{"formula": "gaseous CrOCl3", "case": "name: trichlorooxochromium", "xc": "ωB97M-V//ωB97X-D3(BJ)", "Cr 3d contribution to the orbital occupied by the extra electron at the optimized anion geometry [%]": 59, "Cl 3p contribution to the orbital occupied by the extra electron at the optimized anion geometry [%]": 29, "O 2p contribution to the orbital occupied by the extra electron at the optimized anion geometry [%]": 8, "portion of the geometry-optimised anion's extra-electron orbital falling outside the shells occupied in the free atoms [%]": 4, "r.m.s. radius of the attached electron's orbital in the geometry-optimised anion [angstrom]": 1.5}